Computed values

[HSE06] tetragonal (P42/nmc) ZrO2 with Sb on 18.8% of the cation sites and compensating vacancies on 4.69% of the O sites, stress-free, one quasi-random Zr26Sb6O61 cell (remark: the same calculation in r2SCAN+rVV10 missed its lab check; the tetragonal cell is distorted, and is tetragonal only on average): tr(ε^S)/3 (static, relative) = 30.5, smallest principal component of the clamped static dielectric tensor = 24.1, intermediate principal low-frequency dielectric constant at constant strain, ionic plus electronic = 32.4, highest principal static k value at fixed strain = 35.1
[PBEsol] r-TiO2 (rutile phase), (110) film at +0.5% biaxial strain, space group Ima2, the ideal rutile cell's axes a ≤ b, single domain at 0 K and fixed strain (remark: the same calculation in r2SCAN+rVV10 missed its lab check; undoped rutile TiO2 comes out much too soft): average total (electronic + ionic) dielectric constant = 540, static relative permittivity along the film normal = 288, static relative permittivity along the a axis = 254, b-axis static dielectric constant = 254, total (ionic + electronic) dielectric constant in the c direction = 1120
[r²SCAN] tetragonal (P42/nmc) ZrO2 with Gd on 6.25% of the cation sites and compensating vacancies on 1.56% of the O sites, clamped to the polar phase's (111) plane at +1% biaxial strain, in its own lowest orientation, one quasi-random Zr30Gd2O63 cell (remark: the same calculation in r2SCAN+rVV10 missed its lab check; the tetragonal cell is distorted, and is tetragonal only on average): tr(ε^S)/3 (static, relative) = 38.3, static ε^S_33 in the film frame, fourfold axis at ~55° to the film normal = 32.1, smallest principal component of the clamped static dielectric tensor = 20.8, intermediate principal low-frequency dielectric constant at constant strain, ionic plus electronic = 39.7, highest principal static k value at fixed strain = 54.3
[r²SCAN] monoclinic (P21/c) HfO2 with Si on 3.12% of the cation sites and Sn on 3.12% of the cation sites, stress-free, one quasi-random Hf30SiSnO64 cell: tr(ε^S)/3 (static, relative) = 17.5, smallest principal component of the clamped static dielectric tensor = 14.6, intermediate principal low-frequency dielectric constant at constant strain, ionic plus electronic = 17.7, highest principal static k value at fixed strain = 20.2
[LDA] HfO2, tetragonal, S.G. P42/nmc, cation sites 6.25% Sc and 6.25% Ta, fully relaxed Hf28Sc2Ta2O64 supercell, one special quasi-random structure (remark: the same calculation in r2SCAN+rVV10 missed its lab check; the cell is held, and may deform if free; functionals disagree widely): tr(ε^S)/3 (static, relative) = 61.9, smallest principal component of the clamped static dielectric tensor = 19.0, intermediate principal low-frequency dielectric constant at constant strain, ionic plus electronic = 72.6, highest principal static k value at fixed strain = 94.0
[r2SCAN+rVV10] Al-doped m-ZrO2 (space group P21/c), 6.25 cat.% Al, with 1.56% compensating and 1.56% uncompensated vacancies on the O sites, fully relaxed Zr30Al2O62 supercell, one special quasi-random structure (remark: not checked against measurements): tr(ε^S)/3 (static, relative) = 19.0, mean high-frequency relative permittivity = 4.96, smallest principal component of the clamped static dielectric tensor = 15.8, intermediate principal low-frequency dielectric constant at constant strain, ionic plus electronic = 19.6, highest principal static k value at fixed strain = 21.5
[r2SCAN+rVV10] monoclinic (P21/c) HfO2 with Ge on 25% of the cation sites, stress-free, one quasi-random Hf24Ge8O64 cell (remark: the monoclinic phase is strongly distorted): tr(ε^S)/3 (static, relative) = 20.8, smallest principal component of the clamped static dielectric tensor = 15.2, intermediate principal low-frequency dielectric constant at constant strain, ionic plus electronic = 19.8, highest principal static k value at fixed strain = 27.4
[r2SCAN+rVV10] Ca-doped tetragonal (P42/nmc) ZrO2 with Ca on 3.12% of cation sites and compensating vacancies on 1.56% of O sites, in-plane cell vectors of the polar phase's (111) plane scaled by +1% biaxial strain, own orientation of lowest energy, one special quasi-random Zr31CaO63 cell (remark: this method missed its lab check): tr(ε^S)/3 (static, relative) = 51.5, static ε^S_33 in the film frame, fourfold axis at ~55° to the film normal = 36.3, smallest principal component of the clamped static dielectric tensor = 19.6, intermediate principal low-frequency dielectric constant at constant strain, ionic plus electronic = 48.2, highest principal static k value at fixed strain = 86.7
[LDA] 6.25 cat.% Sr-doped monoclinic (P21/c) ZrO2 with charge-compensating vacancies on 3.12% of the oxygen sites and the dopants filling consecutive cation planes perpendicular to the c axis of the polar phase, Zr30Sr2O62 supercell, zero stress: tr(ε^S)/3 (static, relative) = 19.1, smallest principal component of the clamped static dielectric tensor = 16.4, intermediate principal low-frequency dielectric constant at constant strain, ionic plus electronic = 19.6, highest principal static k value at fixed strain = 21.3
[r2SCAN+rVV10] P21/c Hf0.5Zr0.5O2 with 6.25% of the cations replaced by Ga, charge-balanced by O vacancies at 1.56% site concentration, fully relaxed Hf15Zr15Ga2O63 supercell, one special quasi-random structure: tr(ε^S)/3 (static, relative) = 18.4, smallest principal component of the clamped static dielectric tensor = 15.5, intermediate principal low-frequency dielectric constant at constant strain, ionic plus electronic = 19.2, highest principal static k value at fixed strain = 20.5
[r2SCAN+rVV10] polar orthorhombic (Pca21) Hf0.5Zr0.5O2 with Yb on 6.25% of the cation sites and compensating vacancies on 1.56% of the O sites, fully relaxed Hf15Zr15Yb2O63 supercell, one special quasi-random structure: tr(ε^S)/3 (static, relative) = 22.6, static dielectric tensor component ε_11 at fixed strain, with 1 along the long axis a = 19.7, static relative permittivity ε_r along the b axis at constant strain = 23.9, static dielectric constant along the polar c axis at fixed strain = 24.3
[r2SCAN+rVV10] polar orthorhombic (Pca21) HfO2 with Mg on 3.12% of the cation sites and compensating vacancies on 1.56% of the O sites, (001) film, ε_xx = ε_yy = +3%, single SQS cell (Hf31MgO63) (remark: not checked against measurements): tr(ε^S)/3 (static, relative) = 24.7, out-of-plane static dielectric constant at fixed strain = 25.4, mean high-frequency relative permittivity = 4.63, static dielectric tensor component ε_11 at fixed strain, with 1 along the long axis a = 20.0, static relative permittivity ε_r along the b axis at constant strain = 28.7, static dielectric constant along the polar c axis at fixed strain = 25.4
[r2SCAN+rVV10 with PBEsol's Born charges and ε∞] rutile TiO2 with 1 Ga for Ti and 1 interstitial H in 16 formula units, lowest arrangement found, stress-free, space group P1, the ideal rutile cell's axes a ≤ b, single domain at 0 K and fixed strain (remark: this method missed its lab check; the rutile cell can't hold a distortion that may lower it; functionals disagree over twofold along one direction; the cell is polar, so this may be a frozen ferroelectric's response; undoped rutile TiO2 comes out much too soft): average total (electronic + ionic) dielectric constant = 192, static relative permittivity along the a axis = 134, b-axis static dielectric constant = 158, total (ionic + electronic) dielectric constant in the c direction = 284
[PBEsol] tetragonal (P42/nmc) HfO2, clamped to the polar phase's (101) plane at -2% biaxial strain, in its own lowest orientation (remark: the same calculation in r2SCAN+rVV10 missed its lab check): tr(ε^S)/3 (static, relative) = 52.0, static ε^S_33 in the film frame, fourfold axis at ~45° to the film normal = 55.5, smallest principal component of the clamped static dielectric tensor = 17.4, intermediate principal low-frequency dielectric constant at constant strain, ionic plus electronic = 56.9, highest principal static k value at fixed strain = 81.7
[PBEsol] Si-doped tetragonal HfO2 (P42/nmc) with 6.25% of the cation sites substituted, in-plane cell vectors of the polar phase's (001) plane scaled by -3% biaxial strain, own orientation of lowest energy, one special quasi-random Hf30Si2O64 cell (remark: the same calculation in r2SCAN+rVV10 missed its lab check; the tetragonal cell is distorted, and is tetragonal only on average): tr(ε^S)/3 (static, relative) = 26.3, static ε_zz at fixed strain (z along both the film normal and the fourfold axis) = 20.4, smallest principal component of the clamped static dielectric tensor = 19.1, intermediate principal low-frequency dielectric constant at constant strain, ionic plus electronic = 25.8, highest principal static k value at fixed strain = 34.0
[HSE06] tetragonal (P42/nmc) phase of ZrO2 with cation-site Gd on 6.25% of cation sites and anion-site F on 3.12% of anion sites, fully relaxed Zr30Gd2O62F2 supercell, one special quasi-random structure (remark: the same calculation in r2SCAN+rVV10 missed its lab check): tr(ε^S)/3 (static, relative) = 49.3, smallest principal component of the clamped static dielectric tensor = 19.5, intermediate principal low-frequency dielectric constant at constant strain, ionic plus electronic = 61.8, highest principal static k value at fixed strain = 66.7
[LDA] ferroelectric orthorhombic (Pca2_1) HfO2 with 1.56% uncompensated oxygen vacancies (per O site), (111) film, ε_biaxial = -2%, Hf32O63 per cell (remark: not checked against measurements): tr(ε^S)/3 (static, relative) = 20.3, out-of-plane static dielectric constant at fixed strain = 21.6, mean high-frequency relative permittivity = 5.37, static dielectric tensor component ε_11 at fixed strain, with 1 along the long axis a = 18.2, static relative permittivity ε_r along the b axis at constant strain = 22.1, static dielectric constant along the polar c axis at fixed strain = 20.4
[LDA] polar orthorhombic (Pca21) ZrO2 with Yb on 6.25% of the cation sites and compensating vacancies on 1.56% of the O sites, fully relaxed Zr30Yb2O63 supercell, one special quasi-random structure: tr(ε^S)/3 (static, relative) = 24.7, static dielectric tensor component ε_11 at fixed strain, with 1 along the long axis a = 20.9, static relative permittivity ε_r along the b axis at constant strain = 26.1, static dielectric constant along the polar c axis at fixed strain = 27.1
[r²SCAN] Gd-doped tetragonal (P42/nmc) HfO2 with Gd on 6.25% of cation sites and compensating vacancies on 1.56% of O sites, in-plane cell vectors of the polar phase's (111) plane scaled by +2% biaxial strain, own orientation of lowest energy, one special quasi-random Hf30Gd2O63 cell (remark: the same calculation in r2SCAN+rVV10 missed its lab check; the tetragonal cell is distorted, and is tetragonal only on average): tr(ε^S)/3 (static, relative) = 28.5, static ε^S_33 in the film frame, fourfold axis at ~55° to the film normal = 25.5, smallest principal component of the clamped static dielectric tensor = 19.6, intermediate principal low-frequency dielectric constant at constant strain, ionic plus electronic = 29.7, highest principal static k value at fixed strain = 36.1
[PBEsol] rutile TiO2 with 4 In_Ti and 2 V_O per 8-f.u. cell, lowest arrangement found, stress-free, space group Imma, the ideal rutile cell's axes a ≤ b, single domain at 0 K and fixed strain (remark: the same calculation in r2SCAN+rVV10 missed its lab check; the rutile cell is probably only metastable; undoped rutile TiO2 comes out much too soft): average total (electronic + ionic) dielectric constant = 19.5, static relative permittivity along the a axis = 15.7, b-axis static dielectric constant = 15.7, total (ionic + electronic) dielectric constant in the c direction = 27.1
[LDA] polar orthorhombic (Pca21) ZrO2 with Sr on 3.12% of the cation sites and compensating vacancies on 1.56% of the O sites, fully relaxed Zr31SrO63 supercell, one special quasi-random structure: tr(ε^S)/3 (static, relative) = 24.8, static dielectric tensor component ε_11 at fixed strain, with 1 along the long axis a = 21.4, static relative permittivity ε_r along the b axis at constant strain = 26.2, static dielectric constant along the polar c axis at fixed strain = 26.8
[PBEsol] tetragonal (P42/nmc) Hf0.5Zr0.5O2 with Ce on 12.5% of the cation sites, stress-free, one quasi-random Hf14Zr14Ce4O64 cell (remark: the same calculation in r2SCAN+rVV10 missed its lab check): tr(ε^S)/3 (static, relative) = 57.2, smallest principal component of the clamped static dielectric tensor = 22.5, intermediate principal low-frequency dielectric constant at constant strain, ionic plus electronic = 67.8, highest principal static k value at fixed strain = 81.3
[r2SCAN+rVV10 with PBEsol's Born charges and ε∞] (110) SrTiO3/BaTiO3 perovskite SL, 2 and 2 cation planes in turn, stress-free, space group Pc, pseudocubic axes a ≤ b, single domain at 0 K and fixed strain (remark: this method missed its lab check; the cell is polar, so this may be a frozen ferroelectric's response; omits the quantum motion that keeps real SrTiO3 non-polar): average total (electronic + ionic) dielectric constant = 110, ε_⊥(ω = 0) normal to the layers = 101, static relative permittivity along the a axis = 86.1, b-axis static dielectric constant = 86.1, total (ionic + electronic) dielectric constant in the c direction = 158
[r²SCAN] polar orthorhombic (Pca21) ZrO2 with Y on 6.25% of the cation sites and compensating vacancies on 1.56% of the O sites, (111) film at -1% biaxial strain, one quasi-random Zr30Y2O63 cell (remark: not checked against measurements): tr(ε^S)/3 (static, relative) = 25.2, out-of-plane static dielectric constant at fixed strain = 25.5, mean high-frequency relative permittivity = 4.95, static dielectric tensor component ε_11 at fixed strain, with 1 along the long axis a = 21.1, static relative permittivity ε_r along the b axis at constant strain = 26.4, static dielectric constant along the polar c axis at fixed strain = 28.2